formula & space group & case & theory & remark & result \\
\hline
AlK₃As₂ & No. 2 & Mg substituting for Al, Wyckoff position 2i (0.43, 0.28, 0.08) & r2SCAN+rVV10 with HSE06 band edges & further charges may be stable & (0/-) level relative to the valence band maximum 0.36 eV; (0/-) level's depth below the conduction band minimum 0.79 eV \\
alpha-quartz SiO2 & P3221 & interstitial H next to interstitial H & HSE06 & the host may rearrange around H_i–H_i(-2) & (0/2-) level relative to the valence band maximum 7.29 eV; (0/2-) level's depth below the conduction band minimum 0.49 eV \\
In₃Sc₂YSe₆ & No. 12 & N substituting for Se, on the 8j site with fractional coordinates 0.24, 0.17, 0.21 & r2SCAN+rVV10 with HSE06 band edges & - & (0/-) level relative to the valence band maximum 0.00 eV; (0/-) level's depth below the conduction band minimum 0.73 eV \\
Al₂CS & No. 122 & interstitial C & r2SCAN with HSE06 band edges & further charges may be stable & (2+/+) level relative to the valence band maximum 1.34 eV; (2+/+) level's depth below the conduction band minimum 1.19 eV \\
AlInSb₂ & No. 160 & C substituting for Sb, Wyckoff position 3a (0, 0, 0.62) & r2SCAN+rVV10 with HSE06 band edges & - & (0/-) level relative to the valence band maximum 0.03 eV; (0/-) level's depth below the conduction band minimum 1.13 eV \\
CdCu₂GeTe₂S₂ & No. 5 & Mg substituting for Cu & HSE06 & - & (+/0) level relative to the valence band maximum 1.04 eV; (+/0) level's depth below the conduction band minimum 0.00 eV \\
CdAg₂O₄ & No. 88 & antisite Ag on the Cd sublattice & r2SCAN with HSE06 band edges & - & (0/-) level relative to the valence band maximum 1.83 eV; (0/-) level's depth below the conduction band minimum 0.32 eV \\
CaWO₄ (calcium tungstate) & No. 88 & La substituting for Ca & HSE06 & further charges may be stable & (+/0) level relative to the valence band maximum 4.94 eV; (+/0) level's depth below the conduction band minimum 0.74 eV \\